When SrAg2In5 [Immm] is calculated with DFT (r2SCAN), the interband ε2 (0.5 eV) is 44, the interband ε2 (0.75 eV) is 52, the interband ε2 (1 eV) is 68, the interband ε2 (1.25 eV) is 59, the interband ε2 (1.5 eV) is 46 and the interband ε2 (2 eV) is 23.
We ran DFT (r2SCAN) on Ti3VIr2 [P-3m1] and found that its interband ε2 (0.5 eV) is 39, its interband ε2 (0.75 eV) is 32, its interband ε2 (1 eV) is 35, its interband ε2 (1.25 eV) is 34, its interband ε2 (1.5 eV) is 35 and its interband ε2 (2 eV) is 35.
We ran DFT (r2SCAN) on ordered Sr0.5Ca0.5AuGe [P-3m1] and found that its interband ε2 (0.5 eV) is 31, its interband ε2 (0.75 eV) is 15, its interband ε2 (1 eV) is 7.8, its interband ε2 (1.25 eV) is 15, its interband ε2 (1.5 eV) is 22 and its interband ε2 (2 eV) is 12.
We ran r2SCAN+rVV10 on Y6SiTe5 [C2/m] and found that its interband ε2 (3 eV) is 5.6 and its interband ε2 (5 eV) is 8.9.
We ran DFT (r2SCAN) on Mg2Pt3Al5 [Cmc21] and found that its interband ε2 (3 eV) is 9.0 and its interband ε2 (5 eV) is 6.3.
We ran DFT (r2SCAN) on YbSi2 [I41/amd] and found that its interband ε2 (3 eV) is 11 and its interband ε2 (5 eV) is 9.2.
We ran DFT (r2SCAN) on Mg3In3Ga2 [C2/m] and found that its interband ε2 (0.5 eV) is 202, its interband ε2 (0.75 eV) is 132, its interband ε2 (1 eV) is 84, its interband ε2 (1.25 eV) is 55, its interband ε2 (1.5 eV) is 34 and its interband ε2 (2 eV) is 17.
We ran DFT (r2SCAN) on TbRuSi [Pnma] and found that its interband ε2 (0.5 eV) is 39, its interband ε2 (0.75 eV) is 31, its interband ε2 (1 eV) is 25, its interband ε2 (1.25 eV) is 22, its interband ε2 (1.5 eV) is 20 and its interband ε2 (2 eV) is 19.